Simulation summary

Li4Ca3Si2N6 (C2/c)
functional: r2SCAN+U ΔSCF, scaled to measurement
estimated energy of Ce³⁺'s lowest 4f-5d absorption: 1.57 eV

La<sub>2</sub>SiO<sub>4</sub>Te (Pbcm)
functional: r2SCAN+U ΔSCF, scaled to measurement
estimated energy of Ce³⁺'s lowest 4f-5d absorption: 3.42 eV

Al<sub>3</sub>YS<sub>6</sub> (P4/ncc)
functional: r2SCAN+U ΔSCF, scaled to measurement
estimated energy of Ce³⁺'s lowest 4f-5d absorption: 3.13 eV

YPS (Pnma)
functional: r2SCAN+U ΔSCF, scaled to measurement
estimated energy of Ce³⁺'s lowest 4f-5d absorption: 3.77 eV